Simulation summary

LDA gives GaPdMg [P-6m2, #187] a N(E) within ~0.2 eV of E_F of 0.275 states/eV per atom and an avg. Fermi velocity v_F of 9.121 10⁵ m/s.

PET-OMat-S (machine-learned potential) predicts that Bi4Au3AgCa2Ba2 [Cm, #8] has a cell volume per atom of 30.3 Å^3/atom.

PBEsol gives Al2GaScN4 [P2/m, #10] an orientationally averaged refractive index in the long-wavelength limit of 2.720.

rVV10 predicts that Sn2Cu2Sr [C2/m, #12] has a N(E) within ~0.2 eV of E_F of 0.412 states/eV per atom.

HSE06 gives TiNb2CN2 [P3m1] an elastic stiffness coefficient c33 of 808.3 GPa, an elastic stiffness coefficient c44 of 102.9 GPa, a largest atomic spin magnetic moment of 0.383 μ_B, a Poisson's ratio (Hill) of 0.264, a longitudinal sound speed in the polycrystalline material of 8.599 km s⁻¹ and a speed of sound (shear waves, polycrystal) of 4.871 km s⁻¹.

r2SCAN predicts that ZnBeSe2 [P-4m2, #115] (+2% [001] uniaxial strain) has an average lateral strain of -0.642 %.

r2SCAN predicts that Zn3PtBa [I4mm, #107] has a lattice parameter a of 4.467 angstrom, a cell parameter along the c axis of 10.68 angstrom, a ρ of 8.238 g/cc and a mean nearest-neighbor separation of 2.751 angstrom.

HSE06 predicts that bismuth orthoniobate [Cmc2_1, #36] has a calculated energy band gap of 3.63 eV. In experiments on BiNbO4 (phase not stated), the band gap is 3.5 eV.

r2SCAN predicts that LiBSiS4 [I-4, #82] has an electron effective mass m* of 0.48 m₀.

HSE12s+SOC gives SnPdMg4 [I422, #97] a N(E) within ~0.2 eV of E_F of 0.371 states/eV per atom.

PET-OMat-S (machine-learned potential) gives SrLi2Se2 [P-3m1, #164] a cell volume per atom of 23.4 Å^3/atom.

PBE0 gives Al3InSb4 [P3m1, #156] a calculated minimum direct band gap of 1.858 eV.

LDA gives L12 Pt3Cr (+1.5% equibiaxial strain in (001)) a magnetization M of 0.64 μB/atom. In the lab, unstrained Pt3Cr (Cu3Au type, Pm-3m) shows a saturation moment per atom of 0.545 μB (0 K, ordered state).

SOGGA11 gives Zn6Cu2Ag2LuLa [Imm2, #44] (biaxially strained by +1.6% in the (010) plane, cell otherwise fixed) a N(E) within ~0.4 eV of E_F of 0.491 states/eV per atom.

r2SCAN predicts that SrIn4AgPd2 [Immm] has a ρ of 8.020 g/cc, a mean nearest-neighbor separation of 2.823 angstrom, a lattice parameter a of 4.019 angstrom, a unit-cell parameter b of 8.075 angstrom, a cell parameter along the c axis of 11.07 angstrom and an average Ag-site bond length (2 nearest neighbors) of 2.785 angstrom.

PET-OMAD-S (machine-learned potential) gives RhNbGe [F-43m, #216] a bulk modulus B of 189 GPa.